{"compound": "Ge2 Si1 Sr2", "space_group": "No. 63", "method": "r²SCAN", "E_f [eV per atom]": -0.54}
{"compound": "C20H18O2N4", "space_group": "No. 2", "method": "HSE06+D3", "E_f [eV per atom]": 0.08}